As2Ba2O8Sr in R-3m
functional: r²SCAN
n(Ba 5p) per atom summed over filled states: 5.9
VBM-referenced center of mass of the occupied Ba 5p partial DOS: -10.14 eV
n(As 4s) per atom summed over filled states: 0.5
VBM-referenced center of mass of the occupied As 4s partial DOS: -7.23 eV
n(As 4p) per atom summed over filled states: 1.2
VBM-referenced center of mass of the occupied As 4p partial DOS: -3.88 eV

Br2I4PaRb2 in C2/m
functional: r2SCAN+rVV10
n(Rb 4p) per atom summed over filled states: 6.0
VBM-referenced center of mass of the occupied Rb 4p partial DOS: -11.62 eV
n(Pa 6d) per atom summed over filled states: 2.4
n(Pa 5f) per atom summed over filled states: 1.9
VBM-referenced center of mass of the occupied Pa 5f partial DOS: -1.07 eV
n(I 5p) per atom summed over filled states: 5.3

InLa3Te6 in Cmc2_1
functional: r2SCAN+rVV10
n(La 5d) per atom summed over filled states: 1.8
n(La 4f) per atom summed over filled states: 0.2
VBM-referenced center of mass of the occupied La 4f partial DOS: -1.13 eV
n(In 5s) per atom summed over filled states: 1.1
VBM-referenced center of mass of the occupied In 5s partial DOS: -5.96 eV
n(In 5p) per atom summed over filled states: 1.7

C13H12N2O5 in P-1
functional: r2SCAN+rVV10
n(N 2p) per atom summed over filled states: 2.5
VBM-referenced center of mass of the occupied N 2p partial DOS: -6.88 eV

Al4Ca2Ga3Pd in P-4m2
functional: r²SCAN
n(Al 3p) per atom summed over filled states: 2.2
occupied Al 3p band center relative to the Fermi level: -3.47 eV

Co7Ti6 in R-3m
functional: r²SCAN
n(Ti 3d) per atom summed over filled states: 3.0
occupied Ti 3d band center relative to the Fermi level: -1.81 eV
n(Co 3d) per atom summed over filled states: 7.8
occupied Co 3d band center relative to the Fermi level: -2.68 eV

TlZrF5 in P21/c
functional: r²SCAN
n(Tl 6s) per atom summed over filled states: 1.9
VBM-referenced center of mass of the occupied Tl 6s partial DOS: -1.49 eV
n(Tl 6p) per atom summed over filled states: 0.4
VBM-referenced center of mass of the occupied Tl 6p partial DOS: -2.88 eV
n(Zr 4d) per atom summed over filled states: 1.5
VBM-referenced center of mass of the occupied Zr 4d partial DOS: -4.07 eV

HfO12S3Zn in R3c
functional: r²SCAN
n(O 2p) per atom summed over filled states: 4.9
VBM-referenced center of mass of the occupied O 2p partial DOS: -3.07 eV

AuCLa4 in C2/c
functional: r²SCAN
n(La 5d) per atom summed over filled states: 2.1
n(La 4f) per atom summed over filled states: 0.2
occupied La 4f band center relative to the Fermi level: -1.50 eV
n(Au 5d) per atom summed over filled states: 9.5
occupied Au 5d band center relative to the Fermi level: -4.93 eV
n(C 2p) per atom summed over filled states: 3.0

AuGeU in P6_3/mmc
functional: r²SCAN
n(U 6d) per atom summed over filled states: 2.5
occupied U 6d band center relative to the Fermi level: -2.99 eV
n(U 5f) per atom summed over filled states: 3.0
occupied U 5f band center relative to the Fermi level: -0.60 eV
n(Au 5d) per atom summed over filled states: 9.4
occupied Au 5d band center relative to the Fermi level: -5.41 eV

CoGaLa2Sb in P4/mmm
functional: r2SCAN+rVV10
n(Ga 4s) per atom summed over filled states: 1.3
occupied Ga 4s band center relative to the Fermi level: -6.49 eV
n(Ga 4p) per atom summed over filled states: 1.9
occupied Ga 4p band center relative to the Fermi level: -2.48 eV
n(Sb 5s) per atom summed over filled states: 1.6
occupied Sb 5s band center relative to the Fermi level: -9.10 eV

BaInSn2 in Pnma
functional: r²SCAN
n(Ba 5p) per atom summed over filled states: 6.0
occupied Ba 5p band center relative to the Fermi level: -14.39 eV
n(In 5s) per atom summed over filled states: 1.4
occupied In 5s band center relative to the Fermi level: -5.06 eV
n(In 5p) per atom summed over filled states: 2.0
occupied In 5p band center relative to the Fermi level: -3.18 eV